Simulation summary

Calculations on trigonal SrAl2SnO6 (space group No. 164) with rev-vdW-DF2 yield an effective mass of electrons of 0.38 m0.

With TASK, we obtain for monoclinic K5BiO5 (space group No. 12) an effective mass of electrons of 1.21 m0.

Calculations on BaPtS3 (space group P63/mmc) with DFT (r2SCAN) yield an effective mass of electrons of 0.42 m0.

Calculations on rhombohedral In2GaAlP4 (space group No. 160) with DFT (r2SCAN) yield an effective mass of electrons of 0.14 m0.